Calculated properties

monoclinic HfO2 [P21/c], Ba on Hf's site next to Ti on Hf's site, charge -1, spin 1/2, about C1 symmetry, nucleus: O with 3 Hf at 2.05 to 2.11 Å, 2.59 Å from the atom with the most spin by r²SCAN on HSE06 geometries (remark: this charge is never the stable one; in a test radical the isotropic part was over 25% off the all-electron value) => ¹⁷O isotropic hyperfine coupling constant -10.2 MHz, ¹⁷O anisotropic hfi parameter (A∥ − a)/2 -5.83 MHz